DFT results

Q: What does HSE06 give for missing O atom near the interface of a Si4O5N2 film on Si(001) (1.9 Å into the amorphous Si4O5N2 from interface 1, total charge 0, reaction: among the atoms of Si-Si + H2O, a step that breaks Si-Si and O-H and forms Si-H and Si-H) (remark: one path at one site in one model; not checked against measurements)?
A: The reaction energy, ΔE is 0.29 eV.

Q: What does r2SCAN give for an O vacancy near the interface of amorphous HfO2 on amorphous InGa3Zn2O8 (0.7 Å into the amorphous InGa3Zn2O8 from interface 1, total charge +2, reaction: H in the O vacancy + H on a nearby anion → the vacancy + H2) (remark: one path at one site in one model; the H2 is bound to the site; the end is hardly a minimum; the reactants have a lower arrangement; not checked against measurements)?
A: The reaction energy, ΔE is 1.02 eV.

Q: What does HSE06 give for O vacancy in the vicinity of the a-In3GaZn2O8/a-Al2O3 interface (2.6 Å into the amorphous In3GaZn2O8 from interface 1, total charge +1, reaction: H in the O vacancy → the vacancy + H on a nearby anion) (remark: one path at one site in one model; an end point may not be fully relaxed; the products have a lower arrangement; not checked against measurements)?
A: The reaction energy, ΔE is 0.03 eV.

Task: estimate the HISS result for three-coordinated Si defect (2 × Si, 1 × O neighbors) near the interface of Si(001) with a SiO2/HfO2 stack, SiO2 next to the Si (0.6 Å into the Si from interface 1, the upper (001) face of Si against SiO2, total charge 0, reaction: Si• + H2O → Si-OH + H) (remark: one path at one site in one model; the molecule starts bonded to another atom; the released atom ends up bonded, not free; an end point may not be fully relaxed; the path dips below its end; not checked against measurements).
Answer: reaction energy, ΔE 1.53 eV

Q: What does r2SCAN give for the AsGaIn≡As• defect near the interface of Al2O3 on As-ended In0.5Ga0.5As(001) (1.4 Å into the In0.5Ga0.5As from interface 2, the lower As-terminated (001) face of In0.5Ga0.5As against Al2O3, total charge 0, reaction: among the atoms of As• + H2O, a step that breaks O-H and forms As-H) (remark: one path at one site in one model; the reactants have a lower arrangement; not checked against measurements)?
A: The reaction energy, ΔE is -0.12 eV.

Task: estimate the HISS result for missing N atom near the interface of a Si3N4 film on Si(001) (0.1 Å into the Si from interface 1, total charge +1, reaction: among the atoms of the N vacancy + H2, a step that breaks H-H and forms Si-H and Si-H) (remark: one path at one site in one model; not checked against measurements).
Answer: reaction energy, ΔE -2.16 eV

Q: What does r2SCAN give for dangling bond on a germanium atom with two Ge and one O nearest neighbors, in the vicinity of the GeO2/Ge(001) interface (0.9 Å into the Ge from interface 1, total charge +1, reaction: Ge-H → bare Ge + H in a nearby bond) (remark: one path at one site in one model; a carrier stays in the bands, so the reacting atoms have another charge; not checked against measurements)?
A: The reaction energy, ΔE is 1.24 eV.

Q: What does r2SCAN give for the nitrogen dangling bond with two Si back-bond neighbors near the interface between nitrided SiO2 and Si(110) (0.3 Å into the amorphous SiO2 from interface 2, total charge +1, reaction: among the atoms of N-H + H on an anion, a step that breaks Si-Si, Si-H, Si-H and N-H and forms Si-N, Si-Si and H-H) (remark: one path at one site in one model; not checked against measurements)?
A: The reaction energy, ΔE is 0.18 eV.